- barium thorium zirconium arsenide Ba3Th2ZrAs6 (#12): r2SCAN+rVV10 energy separation between the two highest valence bands 0.00 eV